DFT results

Calculations on Pb₅Sn₂Se₇ in Immm (Immm site ordering, fraction of unlike pairs = 29%) with HSE06 hybrid DFT (remark: doubtful: it includes the strain energy of another functional's geometry) yield an E − E(Immm order, 43% unlike pairs) of -0.278 meV/atom.